First-principles data

Sc6GeAs2Te3 in P-1, triclinic, neutral germanium on the scandium site (Ge_Sc) (next to 2 As, 1 Ge and 3 Te), 36-atom cell by r²SCAN => density of states within about 0.4 eV of the Fermi level 0.353 states/eV per atom
Ti2NbAl9 in C2/m, monoclinic, germanium atom occupying an aluminum lattice site (Ge_Al) (site 2 of 5), 1 in 27 by r²SCAN => substitution energy 0.13 eV
Al4In2N5As in P1, triclinic by MACE-MPA-0 (machine-learned potential) => shear modulus (Hill average) 65.69 GPa, Young's modulus (Hill average) 170.7 GPa, highest zone-centre vibration of the computed cell 710.5 cm⁻¹, energy of mixing from In6N5As and Al6N5As in the P31m structure 4.453 meV/atom, Poisson's ratio (Hill average) 0.299, Vickers hardness (empirical estimate) 9.920 GPa
HfCuSiAs in P4/nmm, tetragonal, (100)-oriented surface, 3.6 Å film by r²SCAN => mean distance to the nearest neighbour 2.484 Å, distance between the film's outermost nuclei 2.971 Å, shortest distance between two atoms 2.414 Å
Hf5SnSb2 in C2/c, Ge substituting for Sn, 1 in 4 by PBEsol => substitution energy -0.88 eV
Sr2IrAuIn4 in Amm2, orthorhombic, neutral indium monovacancy (V_In) (12-fold site), 32-atom cell by r²SCAN => density of states within about 0.4 eV of the Fermi level 0.477 states/eV per atom
SnSiC4N8 in P-43m, cubic by HSE06 => onset of strong absorption (10 per μm) 6.012 eV, reflectance at 589 nm 4.530 %, refractive index at 589 nm 1.541, extinction coefficient at 589 nm 0.000, refractive index at 193 nm 2.318, extinction coefficient at 193 nm 1.090
gamma-Y2Si2O7 in P21/c, Ge substituting for Si, 1 in 8 by PBEsol => substitution energy 3.64 eV
Ga3Al5P5Sb3 in Pmm2, orthorhombic, silicon atom occupying an aluminum lattice site (Si_Al) (site 2 of 5), 1 in 10 by PBEsol+D3(BJ) (remark: doubtful: it includes the strain energy of another functional's geometry) => substitution energy 1.11 eV
SrCaGe in P31m, trigonal, sodium atom occupying a strontium lattice site (Na_Sr), 1 in 9 by HSE06 (remark: doubtful: it includes the strain energy of another functional's geometry) => substitution energy 1.22 eV
MnNiSn in F-43m, (110) surface, 8.2 Å film by HSE06 => density of states within about 0.2 eV of the Fermi level 0.390 states/eV per atom, largest spin moment on one atom 4.351 μB
Hg2Mg2SSe3 in Cm, monoclinic by r²SCAN => hole mass (harmonic mean over directions) 0.216 m_e